a free pair of neutral yttrium and tin atoms (lowest state found, referenced to the free atoms) was studied in scalar-relativistic ωB97M-V (remark: not checked against measurements), where its interaction potential at an internuclear distance of 2.2 Å equals 0.848 eV, its interaction potential at an internuclear distance of 2.4 Å equals -0.538 eV and its interaction potential at an internuclear distance of 2.6 Å equals -1.402 eV.